cubic perovskite barium metasilicate (No. 221); HSE06; enthalpy of formation: -2.6 eV per atom; vs lab value: BaSiO3 (P212121): formation enthalpy = -1623.6 kJ/mol (298 K)
Ge$_{3}$Si$_{5}$ (No. 215); PBEsol; enthalpy of formation: 0.0 eV per atom